crystal & space group & case & functional & remark & surface energy per unit area [J m⁻²] \\
\hline
CsBiSc2O6 & R-3 & (0001) surface & DFT-r2SCAN & - & 0.25 \\
MnFeSi2 & P21 & (101) surface & DFT-r2SCAN & - & 1.95 \\
TaNb2B2 & P4/mbm & (100) surface & DFT-r2SCAN & - & 3.43 \\
IrLaNdO$_6$Rh (310) surface & Cm, monoclinic & - & DFT-r2SCAN & may be polar & 1.29 \\
AuLaO$_2$ (01-12) surface & R-3m, rhombohedral & - & DFT-r2SCAN & - & 0.57 \\
F$_{10}$NbSb (1-11) surface & P-1, triclinic & - & r2SCAN+rVV10 & - & 0.19 \\
Ba$_3$O$_2$Rb (012) surface & Pmmn, orthorhombic & - & DFT-r2SCAN & - & 0.21 \\
Ba$_4$Ge$_2$MgN$_6$ (010) surface & Fddd, orthorhombic & - & DFT-r2SCAN & - & 0.74 \\
Au$_3$Rb$_3$Zn$_4$ (10-12) surface & P-3m1, trigonal & - & DFT (LDA) & - & 0.60 \\
Li2MgCrRe2B6P12 & Cmc21 & (113) surface, no spin & DFT-r2SCAN & may be polar & 1.76 \\
ScGa2Ge & P4/mmm & (112) surface & DFT-r2SCAN & - & 0.77 \\
Ni$_3$SiTa$_2$ (10-10) surface & P6$_3$/mmc, hexagonal & - & DFT-r2SCAN & - & 2.89 \\
CSi$_3$Ti$_5$ (11-22) surface & P6$_3$/mcm, hexagonal & - & DFT-r2SCAN & - & 2.18 \\
AcGaO$_6$SrTi (012) surface & P2$_1$/m, monoclinic & - & DFT-r2SCAN & - & 1.29 \\
NbS (niobium monosulfide) & P-6m2, hexagonal & (10-10)-oriented surface & DFT-r2SCAN & - & 1.23 \\
LiScAl2 & Fm-3m & (311) surface & r2SCAN+rVV10 & - & 1.37 \\
ErGa$_6$ (201) surface & P4/nbm, tetragonal & - & DFT-r2SCAN & - & 0.78 \\
Ti3Nb2C3N2 & R3m & (01-15) surface & DFT-r2SCAN & - & 2.38 \\
BePt$_5$Rh$_2$SiTi (001) surface & I4mm, tetragonal & - & DFT-r2SCAN & - & 2.03 \\
NaCdBS3 & Cc & (11-2) surface & DFT-r2SCAN & - & 0.39 \\
AgS (311) surface & F-43m, cubic & - & DFT-r2SCAN & - & 0.04 \\
SeO2 & P212121 & (100) surface & r2SCAN+rVV10 & - & 0.31 \\
AsHgNaS$_4$ (103) surface & I-4, tetragonal & - & r2SCAN+rVV10 & - & 0.36 \\
ZrGeO$_4$ (zirconium germanate) & I4$_1$/amd, tetragonal & (100)-oriented surface & DFT-r2SCAN & - & 0.97 \\
BeTe (beryllium telluride) & P6$_3$mc, hexagonal & (10-10)-oriented surface & r2SCAN+rVV10 & - & 0.65 \\
IrNb$_6$Si (021) surface & Pmna, orthorhombic & - & DFT-r2SCAN & - & 2.52 \\
Bi$_3$S$_6$Sc (21-34) surface & R-3, rhombohedral & - & r2SCAN+rVV10 & - & 0.47 \\
Li13Mg3Pd5Ge5Te3 & R3m & (0001) surface & r2SCAN+rVV10 & - & 0.38 \\
Ni3Zn3Ge4 & Im-3m & (411) surface, no spin & DFT-r2SCAN & - & 1.06 \\
ordered CdTe$_{0.875}$Se$_{0.125}$ (100) surface & F-43m, cubic & - & r2SCAN+rVV10 & - & 0.45 \\
In$_2$O$_4$W (10-12) surface & P-3m1, trigonal & - & DFT-r2SCAN & perhaps lowered by a distortion & 0.02 \\
As$_2$AuCuTe$_2$ (110) surface & Cc, monoclinic & - & r2SCAN+rVV10 & - & 0.40 \\